Computed values

Crystal; Space group; System; Method; Distance from Si to its nearest atom (at the core, charge 0) [Å]; Löwdin charge of Si (at the core, charge 0) [e]; Distance of its best site from the core's centre (charge 0) [Å]; Excess Voronoi volume of its best site in the clean core (charge 0) [%]
carborundum; P6₃mc, hexagonal; Si_C at the Si core of the basal 90° Shockley partial, 4H polytype, Burgers vector 1/3⟨1-100⟩, line along ⟨11-20⟩, glide plane (0001), core structure: glide set, with the single-period reconstruction, one defect per 12.3 Å of line; r2SCAN; 2.18; -0.24; 2.3; 12.9